DFT results

r²SCAN run on nickel monosilicide (NiSi) in Pnma, #62, isolated 0.77 nm thick (100) slab, 12 atomic planes, both surfaces ending in Si 0.87 Å above the adjacent Ni plane as cut, ordered N overlayer adsorbed on the upper surface at a coverage of 5.4 atoms nm⁻² (remark: this method missed its lab check on elements' work functions; partly reconstructed from the ideal cut) finished: WF (avg. of top and bottom faces) = 4.95 eV
rev-vdW-DF2 run on CHCHCHCCCHO adsorbed on Ir(211) finished: total net Bader charge summed over the adsorbate atoms = -0.70 e, work-function difference between the surface with and without the adsorbate, one adsorbate per 1.09 nm² = -0.97 eV, largest harmonic frequency of the adsorbed species = 3086 cm^-1
ωB97M-V without VV10//ωB97X-D3(BJ) run on gaseous BMe(OMe)2, name: dimethoxy(methyl)borane finished: dipole moment μ = 1.42 D
r²SCAN run on Sn at the Σ7 (21-30)[0001] symmetric tilt grain boundary in hcp Ru, one solute atom per 0.61 nm² (remark: this method missed its lab check) finished: E_seg at the most favorable segregation site, relative to a substitutional site in bulk Ru (negative if bound) = -1.57 eV
PBE0-D3(BJ) run on gaseous AlF3 finished: molecular dipole moment = 0.00 D, energy of the highest occupied molecular orbital (HOMO) = -11.77 eV, theoretical HOMO–LUMO energy gap = 10.08 eV, E_ZPE = 20.3 kJ mol⁻¹, entropy S°(T) at T = 298 K = 278 J/(mol K)
HSE06 (relaxed in HSE06) run on F interstitial defect in amorphous InGaZnO4, cooling rate = 270 K/ps, fluoride when the charge is -1, with F bonds of 2.09 Å to In, 2.14 Å to Zn and 2.35 Å to a second In, Fermi level at the CB minimum, μ_F taken from ½F2 (remark: a learned potential made the glass; not checked against measurements; one site in one model) finished: energy required to form the defect in charge state -1 = -2.95 eV
r2SCAN+rVV10 run on (Na, Ga)-codoped w-ZnO with Na on 4.17% and Ga on 4.17% of cation sites, zero pressure, one Zn44Na2Ga2O48 SQS finished: density (ρ) = 5.615 g/cm³, effective polar phonon frequency perpendicular to c = 402 cm^-1, effective polar phonon frequency (∥ c) = 377 cm^-1
r²SCAN run on amorphous indium gallium zinc oxide with an atomic ratio of In:Ga:Zn = 1:3:6, O atom (bonded to 1 In, 1 Ga and 1 Zn; to 1 In and 2 Zn without the defect; 2.78 Å from the defect) at an O vacancy holding one H (charge +1; as H on metal; the missing O was bonded to 1 In, 2 Ga and 1 Zn; nearest metals Ga at 1.8 Å, Zn at 1.9 Å, In at 2.6 Å, Ga at 2.9 Å and Ga at 3.3 Å) (remark: such values missed their lab check; a learned potential made the glass; includes a lasting rearrangement of the glass) finished: C_Q(¹⁷O) = 5.43 MHz, EFG asymmetry parameter η = 0.20